Formula  Symmetry  Method  ΔE_f [eV per atom]
Ba2Ni2Sn  C2/c  SevenNet-0 (machine-learned potential)  -0.25
Sc2AuAl3  P3m1  DFT (r2SCAN)  -0.65
cubic TiZnH6  Fm-3m  PET-MAD-S 1.6 (machine-learned potential)  0.29
trigonal Ni2Co4Fe2Mn  P3m1  PET-OMat-S (machine-learned potential)  0.03